{"formula": "amorphous InGaZnO4 of low density (5.53 g/cm³)", "case": "O atom (neighbours Zn at 1.91 Å (which has 4 O), Zn at 2.04 Å (4 O), In at 2.18 Å (6 O), In at 2.25 Å (5 O)), defect-free, quenched sample 1, 1 eV broadening, energy scale calibrated to ZnO's measured peak", "xc": "r2SCAN with half a core hole", "remark": "not checked against measurements; a learned potential made the glass", "maximum cross-section σ_max of the 1st of 4 O K-edge absorption peaks [Mb]": 0.77, "maximum cross-section σ_max of O K-edge absorption peak 2 of 4 [Mb]": 1.02, "oxygen K-edge X-ray absorption cross section at peak 3 of 4 [Mb]": 0.86, "O K-edge NEXAFS peak height (absolute cross section, 4th of 4 peaks) [Mb]": 0.42}